Q: What does r2SCAN give for PrNi3In6 (#59) (remark: metallic, and in good metals electrons carry most of the heat)?
A: The bulk/shear modulus ratio is 1.96, the longitudinal sound velocity is 4.17 km/s, the transverse elastic wave velocity vt is 2.30 km/s, the Debye velocity is 2.56 km/s, the T_Debye is 282 K and the lower limit of lattice thermal conductivity is 0.66 W/m·K.

Q: What does r2SCAN give for fresnoite (Ba2TiSi2O8)?
A: The bulk/shear modulus ratio is 2.22, the longitudinal sound velocity is 5.73 km/s, the transverse elastic wave velocity vt is 3.04 km/s, the Debye velocity is 3.40 km/s, the T_Debye is 413 K and the lower limit of lattice thermal conductivity is 1.1 W/m·K.